Compound, Space group, Case, Functional, Remark, Result, measured
CaFAt, -, 2D slab, HSE06, -, calculated widest band gap in the vicinity of the Fermi level 4.135 eV; calculated highest occupied to lowest unoccupied eigenvalue gap 4.135 eV, -
CoAuSn6, "R-3, #148", "iron substituting for cobalt (Fe_Co), site fraction 1/4", SevenNet-l3i5 (machine-learned potential), -, energy of substitution 0.43 eV, -
Au3GaSn, P21/m, "(100) surface, 10.9 Å film", HSE06, -, D(E) averaged from about 0.2 eV below to about 0.2 eV above E_F 0.273 states/eV per atom, -
Cu7Zn2, -, "slab cut parallel to the (10-10) plane, ca. 12 Å thick, outermost copper exchanged for silver", OFR2, -, work function Φ 4.65 eV, -
Sr2Mg3CdSb2Bi2, Cm, -, PET-OMat-S (machine-learned potential), -, bulk modulus B 35 GPa, -
FeCo6P4, "P-6m2, #187", -, PBEsol, not the ground state, unit-cell parameter a 6.456 Å; c 3.256 Å, -
YPd2Sn (10-10), "P63/mmc, #194", 11.8 Å thick, PBEsol, -, D(E) averaged from about 0.2 eV below to about 0.2 eV above E_F 0.490 states/eV per atom, -
Ti5NbIr6, "Immm, #71", -, HISS, -, D(E) averaged from about 0.4 eV below to about 0.4 eV above E_F 0.332 states/eV per atom, -
Ta5Rh4Pt (101), "P4/mmm, #123", 11.2 Å thick, HISS, doubtful: it includes the strain energy of another functional's geometry, surface energy γ 2.90 J/m², -
Ca4LaB3O10, Cm, "Cl substituting for O (site 2 of 6), 1 in 20", LDA, doubtful: it includes the strain energy of another functional's geometry, energy of substitution 5.49 eV, -
La4Rh, I41/amd, "neutral La-on-Rh antisite, 30-atom cell, Rh-rich", SCAN, doubtful: it includes the strain energy of another functional's geometry, defect formation enthalpy ΔH_f 3.97 eV, -
La5GeSe4, "I4/m, #87", "neutral vacancy on the lanthanum sublattice (V_La) (next to 2 Ge and 4 Se), periodic cell with 30 atoms", HSE06, -, D(E) averaged from about 0.4 eV below to about 0.4 eV above E_F 0.338 states/eV per atom, -
TaNbFe2Co2Ga2, P-4m2, -, WC, -, D(E) averaged from about 0.4 eV below to about 0.4 eV above E_F 0.613 states/eV per atom; electron spin polarization in an energy window around E_F 54.32 %; highest spin moment of any atom 0.571 μB; magnetocrystalline anisotropy per atom (positive favours an easy axis over an easy plane) 0.000 meV/atom; K_MCA (> 0 for an easy axis) -0.004 MJ/m³, -
RuRh2Co2, P3m1, -, PBEsol, -, D(E) averaged from about 0.4 eV below to about 0.4 eV above E_F 1.242 states/eV per atom; electron spin polarization in an energy window around E_F -6.46 %; highest spin moment of any atom 1.738 μB, -
Mg2Zn4SeTe5, "P3m1, #156", "neutral zinc on the tellurium site (Zn_Te) (site 5 of 5), 36-atom supercell, elemental reference states", r2SCAN, -, defect formation enthalpy ΔH_f 4.06 eV, -
La2NSeF (110), "C2/m, #12", 15.1 Å thick, HSE06, -, calculated E_g^dir 3.077 eV, -
Ca4IrO6, "R-3c, #167", -, r2SCAN, -, unit-cell parameter a 9.322 Å; c 11.14 Å, "a = 9.303, c = 11.086 Å (K4CdCl6 type)"
TiNb3Co8, "P3m1, #156", "tin substituting for niobium (Sn_Nb) (next to 12 Co and 4 Nb), site fraction 1/9", r2SCAN, doubtful, energy of substitution 0.22 eV, -
Pd2InSb, P21/c, "(001) surface, 6.1 Å film", PBEsol, -, work function Φ 4.34 eV, -
W2Mo13, "P-1, #2", "neutral vacancy on the molybdenum sublattice (V_Mo) (site 6 of 7), 30-site supercell, μ_Mo at the Mo-rich limit", r2SCAN, -, defect formation enthalpy ΔH_f 3.27 eV, -
AgInSe2, Pna21, "(010) surface, 8.5 Å film", HSE06, -, calculated E_g^dir 1.926 eV, "bulk AgInSe2 (chalcopyrite, I-42d): band gap = 1.2 eV (direct)"
Pb2SnS3 (001), "Immm, #71", 6.2 Å thick, HSE12s, -, work function Φ 3.79 eV, -
PdNiAu6, "I4/mmm, #139", -, r2SCAN, -, lowest q = 0 optical phonon frequency ν_opt (minus sign if imaginary) 65.60 cm-1, -
SrIrZn2, "P63/mmc, #194", "aluminum substituting for zinc (Al_Zn), site fraction 1/16", HSE12s, "doubtful: the cells may differ in a second way, such as a distortion that only some of them made, so their differences needn't come from the stated change", D(E) averaged from about 0.4 eV below to about 0.4 eV above E_F 0.434 states/eV per atom, -
Y2Ir3PdGa4, "P-4m2, #115", -, PBEsol, -, D(E) averaged from about 0.4 eV below to about 0.4 eV above E_F 0.540 states/eV per atom, -
In3Ga2Al3P8, "Pm, #6", -, r2SCAN, -, unit-cell parameter a 6.885 Å; length of lattice vector b 3.981 Å; c 13.24 Å, -
YCo2BGe (100), "I4mm, #107", 5.6 Å thick, HSE12, -, D(E) averaged from about 0.2 eV below to about 0.2 eV above E_F 0.310 states/eV per atom, -
YScAlInN4, "Cm, #8", -, PBE0, -, calculated band gap 3.13 eV, -
CsRbHgTe, "F-43m, #216", "arsenic substituting for tellurium (As_Te), site fraction 1/8", PBEsol, "doubtful: differences from other cells or methods may come from unequal k-meshes, smearings or other settings", highest spin moment of any atom 0.732 μB, -
La3Zn2Sn2, "Immm, #71", "neutral interstitial tin (Sn_i), 35-atom supercell, elemental reference states", PBEsol, doubtful: a label or description may not fit the structure that was computed, defect formation enthalpy ΔH_f -0.28 eV, -
TiRuAgAl (100), "I-4m2, #119", 3.7 Å thick, HSE06, doubtful: it includes the strain energy of another functional's geometry, surface energy γ 1.42 J/m², -
BaIrO3, P63mc, "(10-10) surface, 14.8 Å film", HSEsol, -, calculated band gap 0.00 eV, "bulk BaIrO3 (9R, C2/m): optical gap = 0.15 eV (single crystal, approximate, gap opening below the 180 K magnetic transition)"